Simulation summary

crystal; system; theory; remark; intensity-weighted mean harmonic frequency [cm^-1]; harmonic frequency ω of the deuterated analog (D for H) [cm^-1]
hydroxylated α-cristobalite SiO2(101) (single silanols, 4.9 OH/nm²); "band of the Zr-O stretch of OH bonded to Zr (mixed with the bend of OH bonded to Zr; 2 modes per cell) at the reacting site before the step Zr-O-H* + HfCl4 → Zr-O-HfCl3* + HCl (earlier: ZrCl4 binds at O-H and loses Cl as HCl, then H2O replaces the grafted group's Cl with OH, releasing HCl (three times)), 1.6 nm² supercell"; r2SCAN+rVV10; "such values missed their lab check in r2SCAN+rVV10; less sure, as it couples to atoms that were held"; 548; 521